Computed values

PET-OMat-S (machine-learned potential) gives tetragonal IrTa (space group I4<sub>1</sub>/amd) an elastic constant C44 of 109.7 GPa, a Poisson's ratio (Hill average) of 0.344, a longitudinal speed of sound in a polycrystal of 4.520 km/s, a transverse speed of sound in a polycrystal of 2.203 km/s and an elastic Debye temperature of 291.1 K. MACE-MPA-0 (machine-learned potential) gives AlB2-type tungsten diboride an elastic constant C44 of 90.21 GPa, a Poisson's ratio (Hill average) of 0.271, a longitudinal speed of sound in a polycrystal of 5.859 km/s, a transverse speed of sound in a polycrystal of 3.283 km/s and an elastic Debye temperature of 527.8 K. SevenNet-l3i5 (machine-learned potential) gives Li2YO6I (space group R-3) an elastic constant C44 of 66.94 GPa, a Poisson's ratio (Hill average) of 0.267, a longitudinal speed of sound in a polycrystal of 6.510 km/s, a transverse speed of sound in a polycrystal of 3.671 km/s and an elastic Debye temperature of 530.5 K. r2SCAN meta-GGA predicts that cubic Zn<sub>4</sub>MnZr (space group F-43m) has an elastic constant C44 of 64.41 GPa, a largest spin moment on one atom of 3.423 μB, an orbital moment of the most magnetic element of 0.010 μB, a Poisson's ratio (Hill average) of 0.236, a longitudinal speed of sound in a polycrystal of 4.924 km/s and a transverse speed of sound in a polycrystal of 2.896 km/s. PET-OMat-S (machine-learned potential) gives tetragonal GaCo<sub>2</sub>Y<sub>2</sub> (space group P4/mbm) an elastic constant C44 of 45.99 GPa, a highest zone-centre vibration of the computed cell of 244.2 cm⁻¹, a Poisson's ratio (Hill average) of 0.303, a longitudinal speed of sound in a polycrystal of 4.613 km/s, a transverse speed of sound in a polycrystal of 2.450 km/s and an elastic Debye temperature of 308.0 K. PET-OMat-S (machine-learned potential) predicts that Ta2MoN3 (space group P-6m2) has an elastic constant C44 of 169.0 GPa, a Poisson's ratio (Hill average) of 0.264, a longitudinal speed of sound in a polycrystal of 6.855 km/s, a transverse speed of sound in a polycrystal of 3.880 km/s and an elastic Debye temperature of 583.1 K. SevenNet-l3i5 (machine-learned potential) gives trigonal SnPb<sub>2</sub>S<sub>2</sub>Se (space group P-3m1) an elastic constant C44 of 36.45 GPa, a Poisson's ratio (Hill average) of 0.302, a longitudinal speed of sound in a polycrystal of 3.465 km/s, a transverse speed of sound in a polycrystal of 1.845 km/s and an elastic Debye temperature of 203.8 K. r2SCAN meta-GGA gives Rb5AuO2Te (space group P4/mmm) an elastic constant C44 of 7.14 GPa, a Poisson's ratio (Hill average) of 0.300, a longitudinal speed of sound in a polycrystal of 2.911 km/s, a transverse speed of sound in a polycrystal of 1.555 km/s and an elastic Debye temperature of 159.8 K. MACE-MPA-0 (machine-learned potential) gives HgGa4As4S (space group R3m) an elastic constant C44 of 23.88 GPa, a Poisson's ratio (Hill average) of 0.303, a longitudinal speed of sound in a polycrystal of 4.149 km/s, a transverse speed of sound in a polycrystal of 2.206 km/s and an elastic Debye temperature of 253.1 K. PET-OMat-S (machine-learned potential) predicts that tetragonal Sn<sub>3</sub>Pd<sub>12</sub>W (space group P4/mmm) has an elastic constant C44 of 69.46 GPa and a Poisson's ratio (Hill average) of 0.326. MACE-MPA-0 (machine-learned potential) predicts that tetragonal AlMoTi<sub>2</sub> (space group P4/mmm) has an elastic constant C44 of 72.27 GPa, a Poisson's ratio (Hill average) of 0.284, a longitudinal speed of sound in a polycrystal of 6.434 km/s, a transverse speed of sound in a polycrystal of 3.535 km/s and an elastic Debye temperature of 462.5 K. PET-OMAD-S (machine-learned potential) gives In5N2PAs2 (space group R3m) an elastic constant C44 of 25.16 GPa, a Poisson's ratio (Hill average) of 0.328, a Vickers hardness (empirical estimate) of 4.234 GPa, a longitudinal speed of sound in a polycrystal of 4.321 km/s, a transverse speed of sound in a polycrystal of 2.184 km/s and an elastic Debye temperature of 259.7 K. MACE-MPA-0 (machine-learned potential) gives rhombohedral InRuZr<sub>6</sub> (space group R-3) an elastic constant C44 of 39.23 GPa, a Poisson's ratio (Hill average) of 0.314, a longitudinal speed of sound in a polycrystal of 4.531 km/s, a transverse speed of sound in a polycrystal of 2.360 km/s and an elastic Debye temperature of 283.5 K. MACE-MPA-0 (machine-learned potential) predicts that hexagonal NiMn<sub>3</sub>Ta<sub>2</sub> (space group P6<sub>3</sub>/mmc) has an elastic constant C44 of 68.43 GPa, a highest zone-centre vibration of the computed cell of 299.9 cm⁻¹, a Poisson's ratio (Hill average) of 0.346, a longitudinal speed of sound in a polycrystal of 5.066 km/s, a transverse speed of sound in a polycrystal of 2.459 km/s and an elastic Debye temperature of 349.9 K. PET-MAD-S 1.6 (machine-learned potential) gives tetragonal RhZrMg<sub>2</sub> (space group P4mm) (remark: doubtful: it relaxed to a cell whose proportions differ from the given one's by over 8%) an elastic constant C44 of 44.32 GPa, a Poisson's ratio (Hill average) of 0.291, a longitudinal speed of sound in a polycrystal of 4.544 km/s, a transverse speed of sound in a polycrystal of 2.468 km/s and an elastic Debye temperature of 305.0 K. PET-OMat-S+D3(BJ) (machine-learned potential) predicts that tetragonal Zn<sub>2</sub>HgMgSe<sub>4</sub> (space group I-42m) has an elastic constant C44 of 26.93 GPa, a Poisson's ratio (Hill average) of 0.340, a longitudinal speed of sound in a polycrystal of 3.805 km/s, a transverse speed of sound in a polycrystal of 1.872 km/s and an elastic Debye temperature of 214.0 K. PET-OMat-S (machine-learned potential) gives hexagonal V<sub>4</sub>N<sub>2</sub>PAs (space group P-6m2) an elastic constant C44 of 124.0 GPa, a Poisson's ratio (Hill average) of 0.318, a longitudinal speed of sound in a polycrystal of 7.103 km/s, a transverse speed of sound in a polycrystal of 3.666 km/s and an elastic Debye temperature of 541.8 K. DFT (PBEsol) predicts that SrCoAsO6 (space group P312) has an elastic constant C44 of 44.93 GPa, a largest spin moment on one atom of 1.157 μB, a Poisson's ratio (Hill average) of 0.304, a longitudinal speed of sound in a polycrystal of 6.241 km/s, a transverse speed of sound in a polycrystal of 3.311 km/s and an elastic Debye temperature of 477.3 K. DFT (PBEsol) gives cubic VK<sub>2</sub>Br<sub>6</sub> (space group Fm-3m) an elastic constant C44 of 9.56 GPa, a largest spin moment on one atom of 1.065 μB, a Poisson's ratio (Hill average) of 0.328, a longitudinal speed of sound in a polycrystal of 2.486 km/s, a transverse speed of sound in a polycrystal of 1.258 km/s and an elastic Debye temperature of 136.4 K. PET-OMat-S (machine-learned potential) gives Y3Ru2Ni (space group P4/mmm) an elastic constant C44 of 30.88 GPa, a Poisson's ratio (Hill average) of 0.325, a longitudinal speed of sound in a polycrystal of 4.491 km/s, a transverse speed of sound in a polycrystal of 2.287 km/s and an elastic Debye temperature of 283.1 K. DFT (PBEsol) gives tetragonal Zn<sub>2</sub>SSe (space group I-42d) an elastic constant C44 of 43.85 GPa, a Poisson's ratio (Hill average) of 0.308, a longitudinal speed of sound in a polycrystal of 4.850 km/s, a transverse speed of sound in a polycrystal of 2.553 km/s and an elastic Debye temperature of 309.2 K. PET-MAD-S 1.6+D3(BJ) (machine-learned potential) predicts that trigonal PtSn<sub>3</sub>S<sub>8</sub> (space group P-3m1) has an elastic constant C44 of 13.16 GPa, a highest zone-centre vibration of the computed cell of 329.0 cm⁻¹, an energy of mixing from SnS2 and PtS2 in the P-3m1 structure of 1.837 meV/atom and a Poisson's ratio (Hill average) of 0.246. PET-OMat-S (machine-learned potential) predicts that CaPdCuZn (space group R3m) has an elastic constant C44 of 14.60 GPa, a Poisson's ratio (Hill average) of 0.288, a longitudinal speed of sound in a polycrystal of 3.650 km/s, a transverse speed of sound in a polycrystal of 1.992 km/s and an elastic Debye temperature of 243.7 K. MACE-MPA-0 (machine-learned potential) predicts that Mn2Co (space group I41/amd) (remark: not the ground state) has an elastic constant C44 of 148.7 GPa, a Poisson's ratio (Hill average) of 0.210, a longitudinal speed of sound in a polycrystal of 5.555 km/s, a transverse speed of sound in a polycrystal of 3.366 km/s and an elastic Debye temperature of 500.7 K.